Computed values

Task: estimate the r2SCAN result for AgPd2F5 [C2/m].
Answer: effective mass of electrons at an angle of 28° to [101] 5.6 m_0 and electron effective mass along [010] 8.6 m_0